Mo5RuAl2 (P-4m2), neutral Al_Mo center (site 1 of 2), supercell of 32 atoms by r2SCAN => average nearest-neighbor outward relaxation at the defect site -0.007 Å, max. displacement of host atoms 0.039 Å